Computed values

formula  symmetry  case  method  remark  result  experiment
tetragonal Cu2MnMgS4  I-42m  (100) slab, 5.3-Å-thick slab  PBEsol+DMFT  -  largest long-lived d-shell local moment in the paramagnetic state 3.552 μ_B; max. d-shell μ_inst 3.751 μ_B  -
hexagonal SnTi2  P63/mmc  Al on the Sn site (Al_Sn), 1/12 substitution  DFT-r2SCAN  -  lattice parameter a 4.714 Å; unit-cell edge length c 5.615 Å; average bond length at the dopant site (11 nearest neighbors) 2.877 Å; lattice volume change on a per-atom basis -0.746 %  -
Cd3SnS2Te2  Pmm2  -  DFT-HSE06  -  calculated band gap 0.00 eV  -
orthorhombic Y5Ge3  Fmmm  Zn on the Ge site (Zn_Ge) (9-fold site), 1/12 substitution  DFT-HSE06  -  mean density of states in a window of roughly ±0.4 eV centred on EF 0.673 states/eV per atom  -
LiPb5Cd2Te8  P1  far pair  DFT-PBEsol  doubtful  binding energy Eb of the defect pair (negative for attraction) -0.033 eV  -
Gd2S3-type Y2O3  -  -  DFT-HSE06  -  E_form -3.61 eV per atom  Y2O3 (C): formation enthalpy -1905.3 kJ/mol (298 K)
A15 AlV3  -  -  DFT-r2SCAN  -  mean density of states in a window of roughly ±0.4 eV centred on EF 1.208 states/eV per atom; spin polarisation of the electronic states near the Fermi level -14.44 %; max. atomic spin moment ms 0.478 μ_B  -
wolframite-type NiMoO4  P2/c  N substituting for O (next to 1 Mo and 2 Ni), 1 in 16  DFT-PBEsol  not the ground state  total magnetization of the cell 6.959 μ_B; max. atomic spin moment ms 1.411 μ_B  -